The neutral Va_O defect in SrNiTeO6 in P312 (27-atom cell) was studied in LDA+U, where its net μ_spin per cell equals 2 μ_B and its maximum local spin moment equals 0.987 μ_B. TiNb3CN3 in Pm-3m was studied in PBEsol+DMFT, where its largest local d moment surviving at long times in the paramagnet equals 0.103 μ_B and its largest unscreened (instantaneous) d-shell local moment equals 1.612 μ_B. The Sb_Sn defect in SnGe4 in C2/m (1 in 6) was studied in r2SCAN-L (remark: doubtful: it includes the strain energy of another functional's geometry), where its energy of substitution equals 0.17 eV. The neutral Va_P defect in FePSe in P21/c (48-atom cell) was studied in r2SCAN+rVV10 (remark: doubtful: the cells may differ in a second way, such as a distortion that only some of them made, so their differences needn't come from the stated change), where its theoretical occupied-unoccupied gap equals 0.527 eV. The neutral Pd_Au defect in Pt3Pd4Au in C2/m (32-atom cell) was studied in r2SCAN, where its DOS near E_F (about ±0.4 eV) equals 1.486 states/eV per atom. Within HSE06, the (101) La4YSn3 surface in I4/mcm (8.3 Å film) is found to have an E_vac − E_F of 3.13 eV. Within LDA, In3GaAs4 in R3m is found to have a theoretical occupied-unoccupied gap of 0.000 eV. The Y_Hf defect in Hf4Ru7Ge6 in Im-3m (1 in 8) was studied in r2SCAN, where its cell length a equals 8.131 angstrom, its average distance from the dopant site to its 12 nearest neighbors equals 2.937 angstrom and its volumetric strain based on volume per atom equals 0.977 %.